We ran HISS on the (11-20) surface plane of MnFe2Ni intermetallic in R-3m (6.1 Å film) (remark: doubtful: it includes the strain energy of another functional's geometry) and found that its surface energy is 1.23 J/m².
We ran r²SCAN+D3(BJ) on Mo2ReS4Se2 in Cm and found that its mean spacing of the layers is 6.219 Å.